a shorted capacitor of tetragonal (P4mm) KNbO3 (001) between VN(001) electrodes, 16 cation planes thick, ending in NbO2 below and KO above, rock-salt VN strained to fit the film, started as one domain, polarized away from the top interface, planes counted from the interface that the polarization points away from
functional: r²SCAN+rVV10
remark: not checked against measurements
N(EF) in cation plane 13: 0.0050 per eV per cation
N(EF) in cation plane 14: 0.42 per eV per cation
N(EF) in cation plane 15: 0.0066 per eV per cation
N(EF) in cation plane 16: 0.40 per eV per cation